Computed values

crystal & symmetry & system & theory & remark & surface energy [J/m2] \\
\hline
CdZnS2 & Cm & (010)-oriented surface, 3.9 Å film & r2SCAN meta-GGA & - & 0.40 \\
MgHfNiCu & F-43m & (110)-oriented surface, 8.8 Å film & DFT-LDA & doubtful: it includes the strain energy of another functional's geometry & 2.01 \\
U3Si & I4/mcm & (101) surface, 4.8 Å film & HSE03 & doubtful: it includes the strain energy of another functional's geometry & 1.67 \\
NaAg2AsO4 & I-42m & (100)-oriented surface, 9.9 Å film & MACE-MPA-0 (machine-learned potential) & - & 0.63 \\
TaMoAs2 & P-3m1 & (10-10)-oriented surface, 11.5 Å film & r²SCAN+SOC & - & 1.39 \\
Ir2Al8Ge & C2/m & (010)-oriented surface, 21.4 Å film & SCAN+rVV10 & doubtful: it includes the strain energy of another functional's geometry & 1.62 \\
Ba2CaUO6 & P21/c & (010)-oriented surface, 12.2 Å film & SevenNet-l3i5 (machine-learned potential) & - & 0.96 \\
CsAuH3 & I4/mmm & (100)-oriented surface, 12.5 Å film & BEEF-vdW & doubtful: it includes the strain energy of another functional's geometry & 0.17 \\